Calculated properties

- amorphous Sn44In21Ga18Al17 oxide: r2SCAN+rVV10 (remark: a learned potential made the glass; this method failed its lab check; its conductivities tend to be low) κ at 300 K in the Allen-Feldman model 0.790 W/m·K, thermal diffusivity (300 K) 0.321 mm²/s
- SnO2-In2O3-Al2O3-Ga2O3 glass (molar ratio 45:21.7:19.4:14): r2SCAN+rVV10 (remark: a learned potential made the glass; this method failed its lab check; its conductivities tend to be low) κ at 300 K in the Allen-Feldman model 0.791 W/m·K, thermal diffusivity (300 K) 0.322 mm²/s
- TiO2-doped GeO2 glass (14 mol% TiO2): r2SCAN+rVV10 (remark: a learned potential made the glass; this method failed its lab check; its conductivities tend to be low) κ at 300 K in the Allen-Feldman model 0.593 W/m·K, thermal diffusivity (300 K) 0.320 mm²/s
- B0.57N0.38H0.05 glass (density 3.420 g/cm³): r2SCAN+rVV10 (remark: a learned potential made the glass; the glass is under strong stress; this method failed its lab check; its conductivities tend to be low) κ at 300 K in the Allen-Feldman model 2.45 W/m·K, thermal diffusivity (300 K) 0.984 mm²/s
- Se47Te30Ge23 glass: r2SCAN+rVV10 (remark: a learned potential made the glass; this method failed its lab check; its conductivities tend to be low) κ at 300 K in the Allen-Feldman model 0.127 W/m·K, thermal diffusivity (300 K) 0.105 mm²/s
- amorphous B47N46C7 at 3.114 g/cm³: r2SCAN+rVV10 (remark: a learned potential made the glass; the glass is under strong stress; this method failed its lab check; its conductivities tend to be low) κ at 300 K in the Allen-Feldman model 2.26 W/m·K, thermal diffusivity (300 K) 0.945 mm²/s
- amorphous C43H32B25 at 2.374 g/cm³: r2SCAN+rVV10 (remark: a learned potential made the glass; the glass is under strong stress; this method failed its lab check; its conductivities tend to be low) κ at 300 K in the Allen-Feldman model 1.58 W/m·K, thermal diffusivity (300 K) 0.688 mm²/s
- SiO2-Na2O glass (molar ratio 82.4:17.6): r2SCAN+rVV10 (remark: a learned potential made the glass; this method failed its lab check; its conductivities tend to be low) κ at 300 K in the Allen-Feldman model 0.823 W/m·K, thermal diffusivity (300 K) 0.447 mm²/s
- Si0.93Al0.07O1.09N0.59 glass: r2SCAN+rVV10 (remark: a learned potential made the glass; this method failed its lab check; its conductivities tend to be low) κ at 300 K in the Allen-Feldman model 1.05 W/m·K, thermal diffusivity (300 K) 0.566 mm²/s
- amorphous Ta54Si25Zr21 oxide: r2SCAN+rVV10 (remark: a learned potential made the glass; this method failed its lab check; its conductivities tend to be low) κ at 300 K in the Allen-Feldman model 0.672 W/m·K, thermal diffusivity (300 K) 0.317 mm²/s
- Si0.71Mg0.29O0.44N0.85 glass: r2SCAN+rVV10 (remark: a learned potential made the glass; this method failed its lab check; its conductivities tend to be low) κ at 300 K in the Allen-Feldman model 1.28 W/m·K, thermal diffusivity (300 K) 0.580 mm²/s
- Te75In17Se8 glass: r2SCAN+rVV10 (remark: a learned potential made the glass; this method failed its lab check; its conductivities tend to be low) κ at 300 K in the Allen-Feldman model 0.136 W/m·K, thermal diffusivity (300 K) 0.120 mm²/s
- Hf0.74La0.17Si0.09O1.17N0.5 glass: r2SCAN+rVV10 (remark: a learned potential made the glass; this method failed its lab check; its conductivities tend to be low) κ at 300 K in the Allen-Feldman model 0.741 W/m·K, thermal diffusivity (300 K) 0.319 mm²/s
- Bi2O3-WO3-Nb2O5-Ta2O5 glass (molar ratio 49.2:30.5:10.2:10.2): r2SCAN+rVV10 (remark: a learned potential made the glass; this method failed its lab check; its conductivities tend to be low) κ at 300 K in the Allen-Feldman model 0.504 W/m·K, thermal diffusivity (300 K) 0.249 mm²/s
- amorphous Al78Hf12Sr10 oxide: r2SCAN+rVV10 (remark: a learned potential made the glass; this method failed its lab check; its conductivities tend to be low) κ at 300 K in the Allen-Feldman model 1.02 W/m·K, thermal diffusivity (300 K) 0.439 mm²/s
- Te38Si29Se19In14 glass: r2SCAN+rVV10 (remark: a learned potential made the glass; this method failed its lab check; its conductivities tend to be low) κ at 300 K in the Allen-Feldman model 0.131 W/m·K, thermal diffusivity (300 K) 0.112 mm²/s
- La2O3-ZrO2 glass (molar ratio 39.9:60.1): r2SCAN+rVV10 (remark: a learned potential made the glass; this method failed its lab check; its conductivities tend to be low) κ at 300 K in the Allen-Feldman model 0.778 W/m·K, thermal diffusivity (300 K) 0.351 mm²/s
- amorphous La53Hf47 oxide: r2SCAN+rVV10 (remark: a learned potential made the glass; this method failed its lab check; its conductivities tend to be low) κ at 300 K in the Allen-Feldman model 0.720 W/m·K, thermal diffusivity (300 K) 0.325 mm²/s
- Ge44Te30Sb20As6 glass: r2SCAN+rVV10 (remark: a learned potential made the glass; this method failed its lab check; its conductivities tend to be low) κ at 300 K in the Allen-Feldman model 0.173 W/m·K, thermal diffusivity (300 K) 0.127 mm²/s
- TiO2-doped SiO2 glass (5 mol% TiO2): r2SCAN+rVV10 (remark: a learned potential made the glass; the cells have voids; this method failed its lab check; its conductivities tend to be low) κ at 300 K in the Allen-Feldman model 0.935 W/m·K, thermal diffusivity (300 K) 0.574 mm²/s
- amorphous C78Si12N10 at 2.851 g/cm³: r2SCAN+rVV10 (remark: a learned potential made the glass; the alloy has partly unmixed; this method failed its lab check; its conductivities tend to be low) κ at 300 K in the Allen-Feldman model 1.65 W/m·K, thermal diffusivity (300 K) 0.812 mm²/s
- Te89Ge11 glass: r2SCAN+rVV10 (remark: a learned potential made the glass; this method failed its lab check; its conductivities tend to be low) κ at 300 K in the Allen-Feldman model 0.137 W/m·K, thermal diffusivity (300 K) 0.122 mm²/s
- Al2O3-WO3 glass (molar ratio 73.9:26.1): r2SCAN+rVV10 (remark: a learned potential made the glass; this method failed its lab check; its conductivities tend to be low) κ at 300 K in the Allen-Feldman model 1.08 W/m·K, thermal diffusivity (300 K) 0.463 mm²/s
- Se69As31 glass: r2SCAN+rVV10 (remark: a learned potential made the glass; this method failed its lab check; its conductivities tend to be low) κ at 300 K in the Allen-Feldman model 0.149 W/m·K, thermal diffusivity (300 K) 0.111 mm²/s